Computed values

Crystal	Symmetry	Case	Method	Remark	Result
Zr$_{3}$Sc$_{2}$C$_{4}$	C2/m, #12	-	PET-OMat-S (machine-learned potential)	-	Voigt–Reuss–Hill shear modulus 107.6 GPa; Young's modulus (Voigt–Reuss–Hill average) 257.1 GPa; ν$_{H}$ 0.195; polycrystalline longitudinal elastic wave velocity v$_{l}$ 7.380 km/s; polycrystalline shear wave velocity 4.543 km/s; Debye temperature from elastic constants 611.1 K
Cs2NaTiBr6	Fm-3m	-	DFT-PBEsol	-	cell volume per atom 32.0 Å³ per atom
CuAu$_{8}$	I4/mmm, #139	-	MACE-MPA-0 (machine-learned potential)	-	elastic stiffness c44 31.29 GPa; ν$_{H}$ 0.424; polycrystalline longitudinal elastic wave velocity v$_{l}$ 3.072 km/s; polycrystalline shear wave velocity 1.113 km/s; Debye temperature from elastic constants 145.0 K
GaAgScLa	F$\bar{4}$3m, #216	(110) surface plane, 7.6 Å slab	r²SCAN+SOC	-	work function Φ 3.32 eV
Nb2WMoC4	P3m1	(11-20) surface, 4.4 Å film	HISS	-	calculated E$_{gap}$ 0.00 eV
VMoSeTe$_{3}$	C2/m, #12	nanosheet, 1-layer	rVV10	doubtful	work function Φ 5.26 eV
Ga$_{4}$P$_{3}$Sb	I$\bar{4}$2m, #121	neutral P vacancy (V$_{\mathrm{P}}$) (site 1 of 2), 32 atoms/cell	hybrid DFT (HSE06)	doubtful: a missing or small moment may come from starting with too little spin, or none	calculated width of the largest electronic gap close to E$_{F}$ 0.362 eV; calculated HOMO-LUMO energy gap ΔE$_{HL}$ 0.000 eV; total magnetization of the cell 0.000 Bohr magnetons; maximum local spin moment 0.000 Bohr magnetons
In$_{3}$Cu$_{3}$Ni$_{4}$	P$\bar{3}$m1, #164	Au dopant on a Cu site (Au$_{\mathrm{Cu}}$) (6-fold site), 1 out of 9	DFT-PBEsol	-	substitution energy -0.28 eV